Calculations on the (112) face of Ti2AlSb3 (P-4m2, tetragonal) with r2SCAN meta-GGA yield a specific surface energy of 0.98 J/m2.
With r2SCANh, we obtain for LuBi3Ta12O36 (Cm, monoclinic) a theoretical band-gap energy (incl. SOC) of 4.08 eV, a D_calc of 8.96 g/cm³ and a formation energy with respect to competing phases of 16 meV atom⁻¹.
Calculations on wurtzite ZnO (P6_3mc, hexagonal) with HSE06 hybrid DFT yield a theoretical band-gap energy of 2.52 eV. Experiment gives it a band gap of 3.2 eV (wurtzite).
With r2SCAN+rVV10, we obtain for a neutral Si vacancy defect (VSi) in CaSiF6 (R-3, rhombohedral) a vacancy-induced Δμ_tot of 0.00 μB.